Calculations on rhombohedral plutonium oxide PuO (space group R-3m, #166) with PBEsol yield a G_Hill of 99.42 GPa, an aggregate Young's modulus Y (VRH) of 248.1 GPa, a C11 of 296.2 GPa, a C12 of 75.47 GPa, a C13 of 124.3 GPa and a C33 of 234.0 GPa. Calculations on trigonal Hf6N6TeS2 (space group P-31m, #162) with PET-MAD-S 1.6 (machine-learned potential) yield a G_Hill of 79.68 GPa, an aggregate Young's modulus Y (VRH) of 205.1 GPa, a C11 of 273.6 GPa, a C12 of 145.1 GPa, a C13 of 79.75 GPa and a C33 of 291.3 GPa. Calculations on tetragonal gadolinium cobalt aluminum silicide Gd2CoAl4Si2 (space group I4/mmm, #139) with PET-OMat-S (machine-learned potential) yield a G_Hill of 63.33 GPa, an aggregate Young's modulus Y (VRH) of 153.6 GPa, a C11 of 177.0 GPa, a C12 of 46.21 GPa, a C13 of 41.93 GPa and a C33 of 188.8 GPa. With MACE-MPA-0 (machine-learned potential), we obtain for rhombohedral Sc4NiAu2Ga intermetallic (space group R-3m, #166) a G_Hill of 34.76 GPa, an aggregate Young's modulus Y (VRH) of 91.81 GPa, a C11 of 137.4 GPa, a C12 of 66.77 GPa, a C13 of 53.72 GPa and a C33 of 145.2 GPa.